Simulation summary

Task: estimate the r²SCAN result for BiRu$_2$O$_7$ (I2$_1$2$_1$2$_1$).
Answer: mean Bader basin volume (Bi) 16.0 Å³, mean Bader basin volume (Ru) 9.8 Å³ and mean Bader basin volume (O) 13.5 Å³

Task: estimate the r2SCAN shifted to the HSE06 gap result for Na$_2$AgYF$_6$ (P2$_1$/c).
Answer: refractive index at long wavelengths 1.46, electronic permittivity 2.12, refractive index at 589 nm 1.47, birefringence at long wavelengths 0.011, birefringence at 589 nm 0.012 and Abbe number 71